Calculated properties

formula	symmetry	theory	percentage fall in electron velocity from its maximum on doubling the field [%]	maximum electron drift velocity [10⁷ cm/s]	E-field to attain 90% of max. electron velocity [kV/cm]	MC-simulated electron mobility μn along the applied field [cm2/V·s]	threshold field Eth for peak electron velocity [kV/cm]	electron ⟨E⟩ at 100 kV/cm [eV]
cadmium beryllium sulfide Cd3BeS4	I-42m, #121	ensemble Monte Carlo (on r2SCAN's valleys corrected by HSE06)	32	2.00	69	380	90	0.561